Calculated properties

As measured, Ni2SiO4 (Fd-3m) has a density of 5.351 g/cm³ (spinel, single crystal, 298 K). With DFT-r2SCAN, we obtain for Ni2SiO4 (Fd-3m) a density of 5.35 g/cm³, an energy above competing phases of 4 meV/atom and a cohesive energy of 5.58 eV/atom.

Calculations on Sc7In8NbF48 (#148) with DFT-r2SCAN yield a density of 3.82 g/cm³, an energy above competing phases of 21 meV/atom and a cohesive energy of 4.95 eV/atom.

With DFT-r2SCAN, we obtain for Mn8Co (#139) a density of 6.54 g/cm³, an energy above competing phases of 34 meV/atom, a cohesive energy of 3.44 eV/atom and a states at Fermi level of 0.73 per eV per atom.

With r2SCAN+rVV10, we obtain for Rb2SbBr5 (Pnma) a density of 4.01 g/cm³, an energy above competing phases of 13 meV/atom and a cohesive energy of 2.85 eV/atom.

Calculations on Ba3In2Sb4 (#58) with r2SCAN+rVV10 yield a density of 5.52 g/cm³, an energy above competing phases of 11 meV/atom and a cohesive energy of 3.51 eV/atom.

Calculations on BaIn2O4 (Pnma) with DFT-r2SCAN yield a density of 7.20 g/cm³, an energy above competing phases of -18 meV/atom and a cohesive energy of 4.77 eV/atom.

Calculations on Sc2SiS (#63) with DFT-HSE06 yield a density of 3.51 g/cm³ and an energy above competing phases of 4 meV/atom.

With DFT-r2SCAN, we obtain for Th2Ni7 (#166) a density of 11.17 g/cm³, an energy above competing phases of 0 meV/atom, a cohesive energy of 5.32 eV/atom and a states at Fermi level of 0.75 per eV per atom.

Calculations on SiTe (Cmc21) with optB86b-vdW yield a density of 4.58 g/cm³ and an energy above competing phases of 42 meV/atom.

In experiments on Be3P2 (cubic, Ia-3), the density is 2.24 g/cm³ (298 K). With DFT-r2SCAN, we obtain for Be3P2 (Ia-3) (no spin) a density of 2.23 g/cm³ and a cohesive energy of 3.94 eV/atom.

With r2SCAN+rVV10, we obtain for ordered Hg0.5Cd0.5S (#156) a density of 6.18 g/cm³, an energy above competing phases of 25 meV/atom and a cohesive energy of 2.55 eV/atom.

With DFT-r2SCAN, we obtain for BaSrV4N8 (P-31m) a density of 4.35 g/cm³, an energy above competing phases of -34 meV/atom and a cohesive energy of 5.54 eV/atom.

Calculations on Sr2Bi2S5 (#164) with r2SCAN+rVV10 yield a density of 5.22 g/cm³, an energy above competing phases of 57 meV/atom and a cohesive energy of 4.02 eV/atom.

Calculations on MoTeSe (P-3m1) with r2SCAN+rVV10 yield a density of 7.25 g/cm³, an energy above competing phases of 29 meV/atom and a cohesive energy of 4.24 eV/atom.

With DFT-r2SCAN, we obtain for Pd2Au (#15) a density of 14.32 g/cm³, an energy above competing phases of 38 meV/atom, a cohesive energy of 3.91 eV/atom and a states at Fermi level of 1.33 per eV per atom.

Calculations on Ag8Hg8CoSb7Se16 (P1) with r2SCAN+rVV10 yield a density of 7.76 g/cm³, an energy above competing phases of 74 meV/atom, a cohesive energy of 2.61 eV/atom and a states at Fermi level of 0.20 per eV per atom.

Calculations on LiMgPO4 (Pnma) with DFT-r2SCAN yield a density of 3.02 g/cm³, an energy above competing phases of -20 meV/atom and a cohesive energy of 5.34 eV/atom.

Measurements on PbSO4 (Pnma) find a density of 6.2 g/cm³ (anglesite, given as specific gravity) and a cohesive energy of 2390.4 kJ/mol (298 K). With r2SCAN+rVV10, we obtain for anglesite (PbSO4) (#62) a density of 6.45 g/cm³, an energy above competing phases of -124 meV/atom and a cohesive energy of 4.54 eV/atom.

With DFT-r2SCAN, we obtain for KGaGeS4 (#4) a density of 2.72 g/cm³, an energy above competing phases of -11 meV/atom and a cohesive energy of 3.67 eV/atom.

Calculations on Ba3ZrIr2O9 (P63/mmc) with DFT-r2SCAN yield a density of 8.19 g/cm³, an energy above competing phases of -33 meV/atom, a cohesive energy of 5.89 eV/atom and a states at Fermi level of 0.05 per eV per atom.

With DFT-r2SCAN, we obtain for Ti6C5 (#12) a density of 4.75 g/cm³, a cohesive energy of 6.95 eV/atom and a states at Fermi level of 0.331 per eV per atom.

With DFT-r2SCAN, we obtain for Sr2Ir3O8 (R-3m) a density of 7.98 g/cm³, an energy above competing phases of 45 meV/atom, a cohesive energy of 5.26 eV/atom and a states at Fermi level of 0.40 per eV per atom.

Calculations on TaVO4 (#109) with r2SCAN+U yield a density of 7.38 g/cm³ and an energy above competing phases of -46 meV/atom.

When WS2 (P63/mmc) is measured, the density is 7.5 g/cm³ (tungstenite, hexagonal, 283 K) and the cohesive energy is 5.71 eV per atom (heats of formation). Calculations on 2H-WS2 (#194) with r2SCAN+rVV10 yield a density of 7.58 g/cm³, an energy above competing phases of -916 meV/atom and a cohesive energy of 5.77 eV/atom.